Calculated properties

Calculations on neutral Ti on the Mn site in MnTiO₄ (Cccm) (periodic cell with 36 atoms) with DFT-r2SCAN yield a net spin magnetic moment per cell of 15 μ_B and a maximum atom-resolved spin moment of 2.601 μ_B.
With MS2, we obtain for Al4Te3S (Pm-3m) (remark: doubtful: it includes the strain energy of another functional's geometry) an E_form of -0.25 eV per atom.
Calculations on Ti₂PbSnO₆ (I4mm) with GW (G₀W₀@HSE06) yield a median photon energy of the optical transitions of 7.835 eV.
Calculations on a (001)-oriented surface of Mo₅W₆Nb (Immm) (film 20.1 angstroms in thickness) with DFT (LDA) (remark: doubtful) yield a density of electronic states g(E) within roughly 0.2 eV on either side of the Fermi level of 0.616 states/eV per atom.